First-principles data

Compound & Case & Functional & Remark & ETS(covered) − ETS(clean), both relative to the gas phase [eV] \\
\hline
fluorine-assisted abstraction H2O* + F* → HF* + OH* on Rh(111) precovered with 11.9 F per nm² & 1.01 nm² of surface per periodic cell & optB88-vdW//rev-vdW-DF2 & the same calculation in rev-vdW-DF2 missed its lab check on clean surfaces' barriers; the barrier may be too low, as DFT didn't follow the whole path; it binds differently on the clean surface & 1.07 \\
reaction Ni(EtCp)2* → Ni(cyclo[C(CHCH3)CHCHCHCH])(EtCp)* + H* on Ni/Si-terminated NiSi(111) precovered with 7.8 Ni per nm² & 1.54 nm² of surface per periodic cell & rev-vdW-DF2 & this method missed its lab check on clean surfaces' barriers; the clean surface was searched harder than the layer; it binds differently on the clean surface & -0.60 \\
reaction Mo(CH2CHCH2)Cp(CO)2* + H* → MoCp(CO)2* + CH3CHCH2* on Mo(321) precovered with 10.8 H per nm² & 1.67 nm² of surface per periodic cell & optB88-vdW//rev-vdW-DF2 & the same calculation in rev-vdW-DF2 missed its lab check on clean surfaces' barriers; the clean surface's value is doubtful; the barrier may be too low, as DFT didn't follow the whole path; the clean surface was searched harder than the layer; the clean surface's cell may differ in width; it binds differently on the clean surface & 2.61 \\
SiH4* dissociation into SiH3* and H* on Si-terminated Mo3Si(110) with 6.7 preadsorbed I atoms per nm² & 1.35 nm² of surface per periodic cell & optB88-vdW//rev-vdW-DF2 & the same calculation in rev-vdW-DF2 missed its lab check on clean surfaces' barriers; the layer rearranges into a higher form than its reference, and a lower one may exist; it binds differently on the clean surface & 1.85 \\
reaction Ir(C2H4)2(acac)* → Ir(C2H4)2* + acac* on Ir(111) precovered with 5.0 C2H5 per nm² & 1.61 nm² cell, acac: acetylacetonate & optB88-vdW//rev-vdW-DF2 & the same calculation in rev-vdW-DF2 missed its lab check on clean surfaces' barriers; the barrier may be too high, as the path starts above the reactants' lowest state; DFT didn't follow the whole path; it binds differently on the clean surface & 3.95 \\
reaction IrF6* → IrF5* + F* on Si-terminated IrSi(011) (axes b < a < c) precovered with 7.6 CH3 per nm² & 1.57 nm² of surface per periodic cell & r2SCAN+rVV10//rev-vdW-DF2 & the same calculation in rev-vdW-DF2 missed its lab check on clean surfaces' barriers; the layer rearranges into a higher form than its reference, and a lower one may exist; the clean surface's value is doubtful & 1.34 \\
the reaction WO2F2* → WO2F* + F* on Si-terminated tetragonal WSi2(112) precovered with 4.8 O per nm² & 1.24 nm² cell & RPBE//rev-vdW-DF2 & the barrier may be too high, as the path starts above the reactants' lowest state; the saddle has no imaginary mode on a rigid slab; the surface itself rearranges & 0.04 \\
the reaction Ru(MeCp)2* → Ru(MeCp)* + (MeCp)* on Ru(0001) precovered with 7.5 CO per nm² & 1.59 nm² cell & rev-vdW-DF2 & this method missed its lab check on clean surfaces' barriers; the clean surface was searched harder than the layer; the clean surface's value is doubtful & -0.21 \\
the reaction AlCl* → Al* + Cl* on Al/Rh-terminated RhAl(110) precovered with 5.9 Cl per nm² & 1.01 nm² cell & optB88-vdW//rev-vdW-DF2 & the same calculation in rev-vdW-DF2 missed its lab check on clean surfaces' barriers; only an estimate, as no saddle converged & 0.98 \\
Al(CH3)2Cl* dissociation into Al(CH3)2* and Cl* on Al-terminated Al3Ti(110) with 6.4 preadsorbed I atoms per nm² & 1.4 nm² of surface per periodic cell & rev-vdW-DF2 & this method missed its lab check on clean surfaces' barriers; the layer has a lower arrangement that the search missed; the saddle has no imaginary mode on a rigid slab; the surface itself rearranges; counts from the reactant's rearranged layer; the top may be too high, as its layer is in a higher form than the reactant's; it binds differently on the clean surface; the clean surface's value is doubtful & 1.34 \\
reaction ScCp2Cl* → Sc(cyclo[CCHCHCHCH])CpCl* + H* on Al/Sc-terminated Al3Sc(111) precovered with 15.3 Al per nm² & 2.03 nm² of surface per periodic cell & optB88-vdW//rev-vdW-DF2 & the same calculation in rev-vdW-DF2 missed its lab check on clean surfaces' barriers; the surface itself rearranges; it binds differently on the clean surface & 0.46 \\
SiH4(ads) → SiH3(ads) + H(ads) on acac-precovered (2.6 nm⁻²) Co/Si-terminated CoSi(100) & 1.56 nm² cell, acac: acetylacetonate & rev-vdW-DF2 & this method missed its lab check on clean surfaces' barriers; the barrier may be too high, as the path starts above the reactants' lowest state; the clean surface's cell may differ in width; the clean surface's value is doubtful & 0.66 \\
reaction AlI3* → AlI2* + I* on Al-terminated γ-TiAl(110) precovered with 8.8 Cl per nm² & 1.37 nm² of surface per periodic cell & r2SCAN+rVV10//rev-vdW-DF2 & the same calculation in rev-vdW-DF2 missed its lab check on clean surfaces' barriers; the layer has a lower arrangement that the search missed; the surface itself rearranges; the layer rearranges into a higher form than its reference, and a lower one may exist; the search may have missed a lower arrangement of the layer; may include a further rebuilding of the surface; the layer is metastable; the slab's lower magnetic state isn't used; the clean surface's value is doubtful; it binds differently on the clean surface & 1.53 \\
reaction TaCl5* → TaCl4* + Cl* on Al-terminated Al3Ta(110) precovered with 7.2 Cl per nm² & 1.4 nm² of surface per periodic cell & r2SCAN+rVV10//rev-vdW-DF2 & the same calculation in rev-vdW-DF2 missed its lab check on clean surfaces' barriers; the barrier may be far too high, as the path may not begin at the reactant's lowest pose; the surface itself rearranges; counts from the reactant's rearranged layer; may include a further rebuilding of the surface; DFT didn't follow the whole path; it binds differently on the clean surface & 2.79 \\
reaction AlH3(N(CH3)3)* → AlH2(N(CH3)3)* + H* on Al-terminated RuAl(100) precovered with 1.9 dmbd per nm² & 1.61 nm² cell, dmbd: 2,3-dimethylbutadiene & optB88-vdW//rev-vdW-DF2 & the same calculation in rev-vdW-DF2 missed its lab check on clean surfaces' barriers; the clean surface's cell may differ in width & 0.21 \\
reaction AlH3(N(CH3)3)* → AlH2(N(CH3)3)* + H* on Al-terminated θ-CuAl2(001) precovered with 1.1 iPr-amd per nm² & 1.83 nm² cell, iPr-amd: N,N'-diisopropylacetamidinate & rev-vdW-DF2 & this method missed its lab check on clean surfaces' barriers; the saddle is mainly another motion than the bond's breaking; the clean surface's cell may differ in width & 0.27 \\